| formula | symmetry | theory | remark | result |
|---|---|---|---|---|
| SrSe2 | C2/c | r2SCAN+rVV10 | - | C$_{46}$ 3.2 GPa |
| rhombohedral Ag$_{3}$Na$_{2}$RbSb$_{2}$ | R-3m, No. 166 | r2SCAN+rVV10 shifted to the HSE06 gap | - | ordinary refractive index at 589 nm 4.25; n (E ∥ c, λ = 589 nm) 5.29 |
| cubic AuCaYZn | F-43m, No. 216 | r²SCAN | - | real part of the relative permittivity at 633 nm -2.4; imaginary permittivity ε″ at 633 nm 7.1 |
| orthorhombic Ag$_{2}$AlS$_{3}$ | Imm2, No. 44 | r²SCAN | metallic, and in good metals electrons carry most of the heat | B/G 4.17; longitudinal wave speed c$_{L}$ 4.41 km/s; v$_{t}$ 1.88 km/s; Debye velocity 2.12 km/s; Debye characteristic temperature 227 K; minimum lattice thermal conductivity 0.58 W/m·K |
| rhombohedral Cl$_{6}$TlV | R-3, No. 148 | r2SCAN + spin-orbit coupling | - | spin-splitting energy ΔE (VB) 0.00 meV; α (VB spin splitting) 0.00 eV Å; SOC-induced conduction-band spin splitting 0.00 meV; conduction-band spin-splitting constant α 0.00 eV Å |
| trigonal CHfTa | P3m1, No. 156 | r²SCAN | - | C$_{abs}$/V of a small sphere in water (400–700 nm) 12 μm²/μm³; C$_{abs}$/V of a small sphere in water (700–1350 nm) 6.2 μm²/μm³ |
| rhombohedral FeO$_{6}$SbZn$_{2}$ | R3, No. 146 | r2SCAN+U | - | C$_{11}$ 342 GPa; C$_{12}$ 163 GPa; C$_{13}$ 128 GPa; C$_{33}$ 281 GPa; C$_{44}$ 75.1 GPa; C$_{14}$ 3.2 GPa |
| Ba6RhPd2Pt | R3 | r²SCAN | - | product of resistivity and electron mean free path along the least favourable axis 44.6 ×10⁻¹⁶ Ω m² |